DFT results

With LAK with a full core hole on r2SCAN geometries, we obtain for an O atom (neighbours Ga at 1.91 Å (which has 4 O), Ga at 2.12 Å (4 O), In at 2.15 Å (5 O), In at 2.57 Å (6 O); 2.4 Å from the defect) at an O vacancy (charge 0; the missing O was bonded to 2 In and 2 Ga; nearest metals In at 1.9 Å, Ga at 1.9 Å, Ga at 2.4 Å, In at 2.4 Å and In at 3.6 Å) in amorphous InGaZnO_x (In/Ga/Zn molar ratio 2/3/1) (1 eV smearing, energy calibration from the experimental ZnO peak position) (remark: such values missed their lab check; a learned potential made the glass) an O K-edge absorption onset at a cross section of 0.25 Mb of 531.55 eV, an O K-edge XAS intensity-weighted average energy (IWAE, 528–548 eV) of 537.94 eV, an energy of the 1st of 3 peaks in the oxygen K-edge X-ray absorption spectrum of 533.3 eV, a position of the 2nd of 3 oxygen K-edge absorption peaks of 536.8 eV and an energy of the 3rd of 3 peaks in the O K-edge XAS spectrum of 538.9 eV.

Calculations on an O atom (neighbours In at 2.13 Å (which has 5 O), In at 2.29 Å (5 O), In at 2.32 Å (6 O), In at 2.33 Å (5 O); 2.4 Å from the defect) at an O vacancy (charge 0; the missing O was bonded to 3 In; nearest metals In at 1.9 Å, In at 1.9 Å, In at 2.5 Å, In at 3.0 Å and Ga at 3.4 Å) in amorphous InGaZnO_x (In/Ga/Zn molar ratio 3/2/1) (1 eV smearing, energy calibration from the experimental ZnO peak position) with LAK with a full core hole on r2SCAN geometries (remark: such values missed their lab check; a learned potential made the glass) yield an O K-edge absorption onset at a cross section of 0.25 Mb of 531.00 eV, an O K-edge XAS intensity-weighted average energy (IWAE, 528–548 eV) of 537.97 eV, an energy of the 1st of 4 peaks in the oxygen K-edge X-ray absorption spectrum of 532.3 eV, a position of the 2nd of 4 oxygen K-edge absorption peaks of 535.2 eV, an energy of the 3rd of 4 peaks in the O K-edge XAS spectrum of 537.9 eV and an O K-edge XAS peak position (4th of 4 peaks) of 541.1 eV.

With LAK with a full core hole on r2SCAN geometries, we obtain for an O atom (neighbours Ga at 1.85 Å (which has 4 O), Ga at 1.88 Å (5 O), Zn at 2.02 Å (4 O)) in a-Ga-Zn-O (cation ratio Ga:Zn = 5:1) (defect-free, melt-quenched sample 1, broadened by 1 eV, energy scale aligned to the experimental peak of ZnO) (remark: such values missed their lab check; a learned potential made the glass) an O K-edge absorption onset at a cross section of 0.25 Mb of 532.47 eV, an O K-edge XAS intensity-weighted average energy (IWAE, 528–548 eV) of 538.63 eV, an energy of the 1st of 3 peaks in the oxygen K-edge X-ray absorption spectrum of 533.9 eV, a position of the 2nd of 3 oxygen K-edge absorption peaks of 537.2 eV and an energy of the 3rd of 3 peaks in the O K-edge XAS spectrum of 540.7 eV.

With LAK with a full core hole on r2SCAN geometries, we obtain for an O atom (neighbours Ga at 1.91 Å (which has 3 O), In at 2.09 Å (6 O), In at 2.10 Å (6 O); 3.18 Å from the defect) at an O vacancy (charge 0; the missing O was bonded to 1 In and 2 Ga; nearest metals Ga at 1.5 Å, Ga at 1.8 Å, In at 2.9 Å, In at 2.9 Å and Zn at 3.2 Å) in amorphous InGaZnO_x (In/Ga/Zn molar ratio 1/2/1) (1 eV smearing, energy calibration from the experimental ZnO peak position) (remark: such values missed their lab check; a learned potential made the glass) an O K-edge absorption onset at a cross section of 0.25 Mb of 531.37 eV, an O K-edge XAS intensity-weighted average energy (IWAE, 528–548 eV) of 538.54 eV, an energy of the 1st of 2 peaks in the oxygen K-edge X-ray absorption spectrum of 533.2 eV and a position of the 2nd of 2 oxygen K-edge absorption peaks of 539.2 eV.

Calculations on an O atom (neighbours Zn at 1.96 Å (which has 4 O), Zn at 1.99 Å (4 O), In at 2.12 Å (5 O), Zn at 2.19 Å (5 O)) in a-In-Zn-O (cation ratio In:Zn = 1:5) (quenched configuration 1, free of defects, after an energy-lowering rearrangement, broadening width 1 eV, measured ZnO peak used as the energy calibration standard) with r2SCAN with a full core hole (remark: such values missed their lab check; a learned potential made the glass) yield an O K-edge absorption onset at a cross section of 0.25 Mb of 531.42 eV, an O K-edge XAS intensity-weighted average energy (IWAE, 528–548 eV) of 538.34 eV, an energy of the 1st of 3 peaks in the oxygen K-edge X-ray absorption spectrum of 534.2 eV, a position of the 2nd of 3 oxygen K-edge absorption peaks of 538.1 eV and an energy of the 3rd of 3 peaks in the O K-edge XAS spectrum of 546.9 eV.